First-principles data

rev-vdW-DF2//r²SCAN+rVV10 gives the reaction [C6H4N3]* + Mo(CO)6 → [C6H4N3]Mo(CO)5* + CO at a full inhibitor layer of benzotriazole (bound by benzotriazole + NH2* → C6H4N3* + NH3; 3.4 per nm²) on amorphous Si3N4 with 4.3 NH2 and 4.3 NH per nm² (1.16 nm² cell) (remark: not checked against measurements; its edge-sharing tetrahedra may be unusually reactive; one patch of a glass that a learned potential made; other bonds change too; the slab has a lower form) a transition-state energy (relative to the separated reactants) of 1.31 eV, an activation barrier (from the adsorbed state) of 1.81 eV, a reaction energy (from the separated reactants to the adsorbed products) of 0.79 eV and a reaction energy (from the separated reactants to the separated products) of 0.79 eV. rev-vdW-DF2//r²SCAN+rVV10 gives the reaction [C4H9O3P]H* + Hf(OtBu)4 → [C4H9O3P]Hf(OtBu)3* + tBuOH (Hf(OtBu)4 = tetrakis(tert-butoxo)hafnium) at a full inhibitor layer of butylphosphonic acid (bound by BuPO3H2 → PC4H10O3* + ½ H2; 5.4 per nm²), less one molecule per cell, on Cu(111) (clean surface) (surface cell area 1.48 nm²) (remark: not checked against measurements; a higher saddle may lie on the way; an unconfirmed saddle; the reference layer relaxed to a lower form) a transition-state energy (relative to the separated reactants) of 2.53 eV and an activation barrier (from the adsorbed state) of 3.19 eV. rev-vdW-DF2//r²SCAN+rVV10 predicts that the reaction HfCpCl3 → C5H4Cl3Hf* + H* (by C-H scission; HfCpCl3 = trichloro(cyclopentadienyl)hafnium) at a full inhibitor layer of acetylacetone (enol) (bound by Hacac → C5H7O2* + ½ H2; 2.5 per nm²) on Ru(0001) (clean surface) (surface cell area 1.57 nm²) (remark: not checked against measurements; the inhibitors move aside, over an unknown barrier) has a transition-state energy (relative to the separated reactants) of 0.13 eV, an activation barrier (from the adsorbed state) of 0.77 eV, a shift of the transition-state energy by the inhibitor (inhibited less uninhibited surface, each at its best site) of 2.11 eV and a reaction energy (from the separated reactants to the adsorbed products) of -0.77 eV. optB88-vdW//r²SCAN+rVV10 predicts that the reaction [C4H3N]H* + Hf(NMe2)4 → [C4H3N]Hf(NMe2)3* + HNMe2 (Hf(NMe2)4 = tetrakis(dimethylamido)hafnium) at a full inhibitor layer of pyrrole (bound by pyrrole → C4H4N* + ½ H2; 4.7 per nm²) on W(110) (clean surface) (surface cell area 1.48 nm²) (remark: not checked against measurements; an unconfirmed saddle) has a transition-state energy (relative to the separated reactants) of 0.31 eV and an activation barrier (from the adsorbed state) of 1.58 eV. rev-vdW-DF2 on r²SCAN+rVV10 geometries gives the reaction Si-O + HF → Si-F + H-O of one molecule with one Si-O bond in low-density amorphous SiO$_2$ (one bond chosen as representative, 1.62 Å long, coordination 4 O at the attacked Si and 2 Si at the leaving O, angle at that O 129°) (remark: barely checked against measurements; the glass is a bond-switching model; probably about 0.2 eV too low, to judge by coupled cluster on molecules) a transition-state energy (relative to the free gas and the empty glass) of 0.98 eV and an activation barrier (from the molecule's lowest state beside the bond) of 1.39 eV. optB88-vdW//r²SCAN+rVV10 gives the reaction [C4H7O]* + Mo(cht)(CO)3 → [C4H7O]Mo(cht)(CO)2* + CO (Mo(cht)(CO)3 = tricarbonyl(cycloheptatriene)molybdenum) at a full inhibitor layer of butanal (bound by butanal → C4H7O* + ½ H2; 5.9 per nm²) on Mo(110) (clean surface) (surface cell area 1.54 nm²) (remark: not checked against measurements; from a constrained structure, not a true saddle) a transition-state energy (relative to the separated reactants) of 3.21 eV and an activation barrier (from the adsorbed state) of 3.92 eV. optB88-vdW//r²SCAN+rVV10 gives the reaction O-H* + Ru(EtCp)2 → O-Ru(EtCp)* + EtCpH (Ru(EtCp)2 = bis(ethylcyclopentadienyl)ruthenium) at a full inhibitor layer of acetylacetone (enol) (bound by Hacac + OH* → C5H7O2* + H2O; 3.6 per nm²), less one molecule per cell, on amorphous Al2O3 with 7.2 OH per nm² (1.11 nm² cell) (remark: not checked against measurements; an unconfirmed saddle; one patch of a glass that a learned potential made; the slab has a lower form) a transition-state energy (relative to the separated reactants) of 1.78 eV, an activation barrier (from the adsorbed state) of 2.72 eV and a shift of the transition-state energy by the inhibitor (inhibited less uninhibited surface, each at its best site) of 1.24 eV. r²SCAN+rVV10 predicts that the reaction Hf-O + H2O → Hf-OH + H-O of one molecule with one Hf-O bond in vitreous HfO$_2$ (lowest value found among bonds of this type) (remark: barely checked against measurements; a learned potential made the glass; probably about 0.2 eV too low, to judge by coupled cluster on molecules; the search is unsure in glasses with a metal; the molecule may have easier ways to react; the attacked bond doesn't fully break) has a transition-state energy (relative to the free gas and the empty glass) of -1.12 eV. r²SCAN+rVV10 gives the reaction Si-CH3 + HCl → Si-Cl + CH4 of one molecule with one Si-CH3 bond in carbon-doped oxide (SiCOH) with two CH3 for every three Si (amorphous Si$_{27}$C$_{18}$O$_{45}$H$_{54}$ model) (on average for 3 bonds taken as representative) (remark: barely checked against measurements; the glass is a bond-switching model; probably about 0.2 eV too low, to judge by coupled cluster on molecules) a transition-state energy (relative to the free gas and the empty glass) of 1.62 eV and an activation barrier (from the molecule's lowest state beside the bond) of 1.84 eV. r²SCAN+rVV10 gives the reaction Si-H + CH3OH → Si-OCH3 + H2 of one molecule with one Si-H bond in non-crystalline SiCN hydrogenated to 39 at.% H (cell formula Si$_{36}$N$_{22}$C$_{28}$H$_{54}$) (scissile bond 1.5 Å, one site picked for a low-lying TS, Si reaction center bound to 2 H, 1 N and 1 C, departing H bound to 1 Si) (remark: barely checked against measurements; the glass is a bond-switching model; probably about 0.2 eV too low, to judge by coupled cluster on molecules) a transition-state energy (relative to the free gas and the empty glass) of 0.87 eV and an activation barrier (from the molecule's lowest state beside the bond) of 1.47 eV. r²SCAN+rVV10 predicts that the reaction MoCl5 → MoCl4* + Cl* at a full inhibitor layer of 3-hexyne (bound by hexyne + H* → C6H11*; 2.7 per nm²) on amorphous MoO3 with 4.1 OH per nm² (a model of molybdenum's native oxide) (1.46 nm² cell) (remark: not checked against measurements; an unconfirmed saddle; may be too low, as electrons probably enter the slab's coarsely sampled conduction band; one patch of a glass that a learned potential made) has a transition-state energy (relative to the separated reactants) of -0.95 eV and a shift of the transition-state energy by the inhibitor (inhibited less uninhibited surface, each at its best site) of -0.18 eV. optB88-vdW//r²SCAN+rVV10 predicts that the reaction [C5H7O2]* + Ru(chd)(CO)3 → [C5H7O2]Ru(chd)(CO)2* + CO (Ru(chd)(CO)3 = tricarbonyl(1,3-cyclohexadiene)ruthenium) at a full inhibitor layer of acetylacetone (enol) (bound by Hacac → C5H7O2* + ½ H2; 3.4 per nm²), less one molecule per cell, on clean TiN(100) (surface cell area 1.78 nm²) (remark: not checked against measurements; from a constrained structure, not a true saddle) has a transition-state energy (relative to the separated reactants) of 1.85 eV. rev-vdW-DF2 on r²SCAN+rVV10 geometries predicts that the reaction Si-O + HF → Si-F + H-O of one molecule with one Si-O bond in Si$_{36}$F$_8$O$_{68}$ model of FSG (SiOF) containing 7 atom % F (one bond chosen as representative, 1.63 Å long, coordination 4 O at the attacked Si and 2 Si at the leaving O, angle at that O 130°) (remark: barely checked against measurements; the glass is a bond-switching model; probably about 0.2 eV too low, to judge by coupled cluster on molecules) has a transition-state energy (relative to the free gas and the empty glass) of 1.05 eV and an activation barrier (from the molecule's lowest state beside the bond) of 0.88 eV.